Simulation summary

At the rev-vdW-DF2 level, the band of the symmetric Ge-O stretch of OH bonded to Ge (one mode per cell) at the reacting site before the step Ge-O-H* + HfCl4 → Ge-O-HfCl3* + HCl (earlier: GeCl4 binds at O-H and loses Cl as HCl, then H2O replaces the grafted group's Cl with OH, releasing HCl (three times)) on SiO2(101) (α-cristobalite, 4.9 single silanols/nm²) (1.6 nm² surface cell) shows an average bond length for the stretching mode of 1.781 Å.